## gas-phase DEA process e⁻ + Mg(O$_2$CH) → Mg + O$_2$CH⁻
r2SCAN-D4//ωB97X-D3(BJ) results
remark: not checked against measurements
thermochemical threshold at 0 K: 0.50 eV

## pristine m-WO$_3$(001), ordered monolayer of the thiol C11H24S (R-SH → RS* + H*, R = undecyl, H* on a surface anion), 1.84 molecules/nm², 1 per cell
rev-vdW-DF2 results
remark: not checked against measurements; protons moved, so the layer isn't quite the equation's product
per-molecule reaction energy ΔE$_r$ (from the uncoated surface and gaseous reactant, ΔE$_r$ < 0 favorable): -1.67 eV
monolayer formation energy per unit area from the uncoated surface and the gas (negative if favourable): -3.1 eV/nm²

## wurtzite GaN alloyed with Sc at 50% of the cation sites, (0001) thin film, in-plane biaxial strain -2%, one Ga$_{24}$Sc$_{24}$N$_{48}$ quasirandom supercell, homogeneous ferroelectric switching along the path through the planar h-BN-like configuration
GGA-PBEsol results
half the switched polarization along c: 115.0 μC cm⁻²

## bilayer heterojunction with a MoSe$_2$ top layer and a polar CuBiP$_2$Se$_6$ bottom layer, 2×2-on-1×1 heterostructure, misfit strain in the polar layer, its Cu side in contact, its dipole directed toward MoSe$_2$
r2SCAN+rVV10 results
remark: not checked against measurements
interlayer adhesion energy: 17.22 meV Å⁻²
interlayer distance between facing atomic planes: 3.380 Å
electrostatic potential step ΔV (upper minus lower vacuum): 0.265 V
sheet density of electrons donated to MoSe$_2$ by the polar layer: 0.69 ×10¹² cm⁻²